With r2SCAN+U, we obtain for monoclinic MnNbVO₆ (Cm) (300 K) a lattice thermal conductivity along the a axis within a single 100 nm grain of 1.7 W/m-K, a lattice thermal conductivity κ_L of an individual 100 nm crystallite along the b axis of 3.1 W/m-K and a single-grain lattice thermal conductivity κ_l (c axis, 100 nm grain) of 1.6 W/m-K.
Calculations on Sn4As3 (R-3m) with PBEsol with spin–orbit coupling yield a T_c (μ* = 0.10) of 1.1 K and a T_c (μ* = 0.16) of 0.24 K.